Computed values

Compound, Space group, System, Theory, Result
LaCrTeO6, P-31c, -, r2SCAN+U, net magnetic moment μ 0.00 μ_B/atom
natrite (Na2CO3), -, "(101) surface plane, outermost layer NaCO2, subsurface O", r2SCAN, perpendicular relaxation of the outermost sodium atoms away from the slab's central plane -0.24 Å; perpendicular relaxation of the outermost carbon atoms away from the slab's central plane -0.08 Å; perpendicular relaxation of the outermost oxygen atoms away from the slab's central plane -0.19 Å